* initially bare monoclinic HfO2(-111), then modified (O replaced by 2 Br: 0.8 per nm²), recoil ejection of Br from the surface, kick along the outward normal to the Br atom, which has 2 Br-Hf bonds to the surface and lies 0.20 Å below the highest atom, 1.31 nm² cell at 0 K: r2SCAN molecular dynamics (remark: not checked against measurements; the fragment may still share charge with the slab where its flight was stopped) est. post-escape outward K.E. of Br (recoil energy 5.881 eV) 0.02 eV
* Br-substituted H:Si(100)-(2×1) (1.7 Br/nm² replacing H, originally one H per dimer atom), recoil ejection of Br from the surface, kick along the outward normal to the Br atom, which has 1 Br-Si bond to the surface and is outermost, 1.18 nm² cell at 0 K: r2SCAN molecular dynamics (remark: not checked against measurements) est. post-escape outward K.E. of Br (recoil energy 4.947 eV) 0.17 eV, est. post-escape outward K.E. of Br (recoil energy 5.425 eV) 0.81 eV